Computed values

(11-1) Al<sub>2</sub>Si<sub>2</sub>O<sub>7</sub> surface [C2/c, No. 15] | r2SCAN+rVV10 | surface energy 1.26 J/m²
(102) Ba<sub>4</sub>FeNbO<sub>8</sub> surface [P2<sub>1</sub>/c, No. 14] | r²SCAN (remark: perhaps lowered by a distortion) | surface energy 0.61 J/m²
(100) hydrogen chloride surface [Cmc2<sub>1</sub>, No. 36] | r2SCAN+rVV10 | surface energy 0.09 J/m²
(0001) MnPt<sub>2</sub>Al<sub>4</sub> surface [R-3m, No. 166] | r²SCAN | surface energy 1.59 J/m²
(310) Ti<sub>4</sub>As<sub>3</sub> surface [I-43d, No. 220] | GGA-PBEsol | surface energy 1.50 J/m²
CuTi5S10 [P-1], (01-1) surface | r²SCAN | surface energy 0.20 J/m²
(100) Th<sub>3</sub>Si<sub>2</sub> surface [P4/mbm, No. 127] | r²SCAN | surface energy 1.52 J/m²
Li4LaP2 [R-3m], (10-17) surface | r²SCAN | surface energy 0.77 J/m²
(101) As<sub>16</sub>S<sub>17</sub> surface [P1, No. 1] | r2SCAN+rVV10 | surface energy 0.15 J/m²
(51-2) AgZnInTe<sub>3</sub> surface [Cm, No. 8] | r2SCAN+rVV10 | surface energy 0.40 J/m²
(201) RbIn<sub>5</sub>S<sub>8</sub> surface [C2/m, No. 12] | r²SCAN | surface energy 0.20 J/m²
BeCdSn2P4 [I-4], (101) surface | r2SCAN+rVV10 (remark: may be polar) | surface energy 1.04 J/m²
(010) Fe<sub>13</sub>Co<sub>2</sub> surface [C2/m, No. 12] | r²SCAN | surface energy 2.57 J/m²
Zr5Rh [Cmcm], (101) surface | r²SCAN | surface energy 1.63 J/m²
(210) Hf<sub>2</sub>MoIn surface [Fm-3m, No. 225] | r²SCAN | surface energy 2.02 J/m²
(10-1) boron carbide surface [Cm, No. 8] | r2SCAN+rVV10 (remark: may be polar) | surface energy 3.73 J/m²
(111) Mn<sub>3</sub>Al surface [I4/mmm, No. 139] | r²SCAN | surface energy 1.89 J/m²
Heusler Co2FeSn [Fm-3m], (100) surface | r²SCAN | surface energy 1.67 J/m²
Ti3IrO [Cmcm], (150) surface | r²SCAN | surface energy 2.09 J/m²
(111) BaSiP<sub>2</sub> surface [C2/c, No. 15] | r²SCAN | surface energy 0.67 J/m²
(114) Mg<sub>4</sub>Te<sub>3</sub>Se surface [P-4m2, No. 115] | r²SCAN | surface energy 0.40 J/m²
Sc3PtGe3 [C2/m], (113) surface | r²SCAN | surface energy 1.27 J/m²
(001) InSb<sub>3</sub>Se<sub>6</sub> surface [P2<sub>1</sub>/m, No. 11] | r2SCAN+rVV10 | surface energy 0.21 J/m²
(001) BaPd<sub>3</sub>P<sub>2</sub> surface [C2/m, No. 12] | r²SCAN | surface energy 0.75 J/m²